{"formula": "rutile stannic oxide", "measured": "shear modulus 101.7 GPa, Young's modulus 230 GPa (typical, dense ceramic)", "xc": "r2SCAN", "shear modulus [GPa]": 99, "Young's modulus (Y) [GPa]": 255}
{"formula": "Ni3Pt8Cu", "sg": "C2/m", "xc": "r2SCAN", "net magnetization [μB per atom]": 0.4}